Computed values

## gaseous [InH3]2, name: indium trihydride dimer
ωB97M-V without VV10//ωB97X-D3(BJ) results
dipole moment: 0.01 D

## isolated system of one neutral cobalt atom and one neutral rubidium atom, lowest electronic state found, positive if the Rb end is positive
scalar-relativistic r2SCAN results
dipole moment (0.6 Å apart): -0.25 D
dipole moment (0.7 Å apart): 1.72 D
dipole moment (0.8 Å apart): 2.19 D
dipole moment (0.9 Å apart): 0.47 D
dipole moment (1 Å apart): -0.59 D
dipole moment (1.1 Å apart): -0.89 D

## gaseous Hf(OSiH2OSiH2CH3)(MeCp)2(CH3)
ωB97X-D3(BJ) results
dipole moment: 2.69 D

## gaseous TiCp(OH)3, name: (cyclopentadienyl)trihydroxotitanium
ωB97M-V without VV10//ωB97X-D3(BJ) results
dipole moment: 2.07 D

## gaseous IrH(MeCp)Cl
ωB97X-D3(BJ) results
dipole moment: 6.03 D

## gaseous Zn2(C14H25N2Si)2(Me)2 (C14H25N2Si has SMILES CC(C)C(C)(C)[Si](C)(C)[N-]Cc1ccccn1), from the crystal with space group P21/c, 2 formula units per primitive cell
rev-vdW-DF2 results
dipole moment: 1.28 D
mean Zn-N bond length: 2.121 Å
mean Zn-C bond length: 1.984 Å

## gaseous AsBr3, name: arsenic tribromide
ωB97M-V without VV10//ωB97X-D3(BJ) results
dipole moment: 1.29 D

## gaseous PbBr
PBE0-D3(BJ) results
remark: spin-orbit coupling is treated only roughly
dipole moment: 3.36 D
HOMO energy: -4.86 eV
calculated HOMO-LUMO gap: 1.74 eV
zero-point energy: 1.3 kJ/mol
standard entropy at 298 K: 273 J/(mol K)
harmonic wavenumber of the strongest infrared band: 211 cm-1

## gaseous AlH2(OMe), name: dihydrido(methoxo)aluminium
ωB97M-V without VV10//ωB97X-D3(BJ) results
dipole moment: 0.93 D

## gaseous Cd(OMe)2
PBE0-D3(BJ) results
dipole moment: 1.08 D
HOMO energy: -7.21 eV
calculated HOMO-LUMO gap: 5.75 eV
zero-point energy: 215.0 kJ/mol
standard entropy at 298 K: 376 J/(mol K)
harmonic wavenumber of the strongest infrared band: 1116 cm-1

## gaseous Ti(C5Me5)2(NH2), from the crystal with space group P21/c, 4 formula units per primitive cell
rev-vdW-DF2 results
dipole moment: 0.35 D
mean Ti-N bond length: 1.955 Å
mean Ti-C bond length: 2.390 Å

## gaseous TaF(NH2), name: amidofluorotantalum
ωB97M-V without VV10//ωB97X-D3(BJ) results
remark: a ground state's spin is unsure
dipole moment: 2.82 D

## gaseous Li(OtBu)
PBE0-D3(BJ) results
dipole moment: 5.51 D
HOMO energy: -5.86 eV
calculated HOMO-LUMO gap: 4.82 eV
zero-point energy: 329.5 kJ/mol
standard entropy at 298 K: 337 J/(mol K)
harmonic wavenumber of the strongest infrared band: 1291 cm-1

## gaseous Rh(hfac)3, from the crystal with space group P21/c, 4 formula units per primitive cell, hypothetical packing copied from the Cr analogue
rev-vdW-DF2 results
dipole moment: 0.01 D
mean Rh-O bond length: 1.997 Å

## an isolated pair of neutral Rb and Sn atoms, lowest electronic state found, positive if the Sn end is positive
scalar-relativistic r2SCAN results
dipole moment (0.3 Å apart): -2.23 D
dipole moment (0.35 Å apart): -4.12 D
dipole moment (0.4 Å apart): 2.50 D
dipole moment (0.45 Å apart): -1.36 D
dipole moment (0.5 Å apart): -1.02 D
dipole moment (0.6 Å apart): -2.31 D

## gaseous TaCl4(NEt2)
PBE0-D3(BJ) results
dipole moment: 4.98 D
HOMO energy: -7.91 eV
calculated HOMO-LUMO gap: 5.02 eV
zero-point energy: 380.0 kJ/mol
standard entropy at 298 K: 521 J/(mol K)
harmonic wavenumber of the strongest infrared band: 354 cm-1

## isolated system of one neutral calcium atom and one neutral osmium atom, lowest electronic state found, positive if the Os end is positive
scalar-relativistic r2SCAN results
dipole moment (0.3 Å apart): 4.54 D
dipole moment (0.35 Å apart): 3.58 D
dipole moment (0.4 Å apart): 2.77 D
dipole moment (0.45 Å apart): 1.28 D
dipole moment (0.5 Å apart): -0.37 D
dipole moment (0.6 Å apart): -1.08 D

## gaseous MePO3H2, name: methylphosphonic acid
ωB97M-V without VV10//ωB97X-D3(BJ) results
dipole moment: 1.55 D
mean static electronic polarizability: 6.93 Å³

## gaseous Ru(EtCp)I
ωB97X-D3(BJ) results
dipole moment: 4.67 D

## gaseous WF5(OH)
PBE0-D3(BJ) results
dipole moment: 3.15 D
HOMO energy: -11.39 eV
calculated HOMO-LUMO gap: 7.47 eV
zero-point energy: 65.9 kJ/mol
standard entropy at 298 K: 391 J/(mol K)
harmonic wavenumber of the strongest infrared band: 700 cm-1

## gaseous Ru(dmbd)(CO)3, name: tricarbonyl(2,3-dimethylbutadiene)ruthenium
ωB97M-V without VV10//ωB97X-D3(BJ) results
dipole moment: 2.63 D

## gaseous MoO2(acac)2, name: bis(acetylacetonato)dioxomolybdenum
ωB97M-V without VV10//ωB97X-D3(BJ) results
dipole moment: 6.89 D

## gaseous IrCp(CO)2
ωB97X-D3(BJ) results
dipole moment: 3.57 D

## an isolated pair of neutral Li and Mo atoms, lowest electronic state found, positive if the Mo end is positive
scalar-relativistic r2SCAN results
dipole moment (0.35 Å apart): 0.72 D
dipole moment (0.4 Å apart): 0.81 D
dipole moment (0.45 Å apart): 0.91 D
dipole moment (0.5 Å apart): 0.99 D
dipole moment (0.6 Å apart): 2.38 D
dipole moment (0.7 Å apart): 2.70 D